Relaxed structures from a DFT study of these cases:
- the etch step (*O)3SiF + F2(g) → (*O)2SiF2 + *OF (F2 breaking the Si-O back bond) on α-cristobalite SiO2(101) with 4.9 single silanols per nm²
- the etch step F2(g) → F (near the surface, with no covalent bond to it) + F (on the site's own Si), with none of the surface's bonds parted, where F isn't free, but shares its unpaired electron with O, 2.1 Å away (the first reaction of F2 near the Si-O back bond of (*O)3SiF) on α-cristobalite SiO2(101) with 4.9 single silanols per nm²

They can include metastable forms and reference structures, such as a clean host or a free molecule. Learned potentials proposed many of the starting structures, and made any amorphous part.

A slab (F3H15O63Si32), relaxed in r2SCAN+rVV10 with the first 40 atoms held:
113
Lattice="12.8567 0 0 -2.0524 12.6918 0 0 0 22.5" pbc="T T F"
H 7.08 2.814 6
H 3.353 5.987 6
H -0.375 9.16 6
H 8.755 12.333 6
H 1.73 0.184 6.474
H 10.859 3.357 6.474
H 7.132 6.53 6.474
H 3.405 9.703 6.474
O 5.86 1.102 7.332
O 2.133 4.275 7.332
O 11.262 7.448 7.332
O 7.535 10.621 7.332
Si 6.589 2.542 7.355
Si 2.862 5.715 7.355
Si -0.866 8.888 7.355
Si 8.264 12.061 7.355
Si 2.254 0.295 7.843
O 9.267 0.518 7.774
Si 11.383 3.467 7.843
O 5.539 3.691 7.774
Si 7.656 6.64 7.843
O 1.812 6.864 7.774
Si 3.929 9.813 7.843
O 10.941 10.037 7.774
O 0 2.816 7.898
O 9.129 5.989 7.898
O 5.402 9.162 7.898
O 1.675 12.335 7.898
Si 5.232 0.017 8.345
O 2.383 1.84 8.29
Si 1.505 3.19 8.345
O 11.512 5.013 8.29
Si 10.634 6.363 8.345
O 7.785 8.186 8.29
Si 6.907 9.536 8.345
O 4.058 11.358 8.29
O 7.806 2.577 8.414
O 4.078 5.75 8.414
O 0.351 8.923 8.414
O 9.481 12.096 8.414
Si 9.109 1.722 8.848
O 10.408 2.678 8.863
Si 5.378 4.89 8.853
O 6.678 5.848 8.863
Si 1.649 8.064 8.855
O 2.952 9.02 8.864
Si 10.777 11.237 8.85
O -0.774 12.189 8.865
O 5.261 0.636 9.835
O 1.535 3.835 9.822
O 10.666 7.015 9.818
O 6.901 10.168 9.832
O 8.941 1.152 10.349
O 5.194 4.297 10.344
O 10.544 10.665 10.342
O 1.454 7.495 10.355
O 0.124 2.146 11.239
O 9.185 5.364 11.209
Si 4.598 0.407 11.284
Si 0.878 3.579 11.268
Si 9.988 6.769 11.254
O 5.47 8.541 11.318
Si 6.27 9.947 11.298
O 1.743 11.694 11.28
O 3.59 1.627 11.604
O -0.159 4.769 11.607
O 8.978 7.98 11.592
O 5.27 11.167 11.657
Si 9.44 1.396 11.871
Si 5.679 4.516 11.876
Si 1.928 7.685 11.893
Si 11.063 10.847 11.864
O -0.326 10.201 12.015
O 10.899 0.766 12.131
O 7.154 3.91 12.12
O 3.399 7.065 12.117
O 9.563 2.964 12.227
O 5.792 6.087 12.221
O 2.039 9.246 12.295
O -1.647 12.408 12.257
O 5.759 0.432 12.414
Si 12.454 1.108 12.377
O 2.041 3.616 12.392
Si 8.694 4.319 12.353
O 11.145 6.764 12.384
Si 4.939 7.446 12.393
O 7.452 9.971 12.397
Si 1.194 10.619 12.362
Si -0.395 5.898 12.747
O 8.371 0.652 12.826
Si 3.359 2.749 12.751
O 4.635 3.739 12.838
O 0.878 6.891 12.837
Si 8.757 9.086 12.757
O 10.037 10.072 12.845
Si 5.07 12.334 12.754
O -0.17 1.786 13.84
O 8.913 5.01 13.813
O 1.353 11.341 13.811
O 5.094 8.018 13.905
H 0.736 1.749 14.177
O 3.005 2.026 14.166
H 9.812 4.959 14.166
O -0.756 5.185 14.166
H 5.968 8.256 14.24
O 8.414 8.354 14.166
F 4.91 11.689 14.181
H 3.427 1.179 14.35
H 8.715 7.447 14.287
H -0.358 4.328 14.351
H 1.563 10.778 14.563
F 3.276 8.821 15.068
F 2.111 9.269 15.762
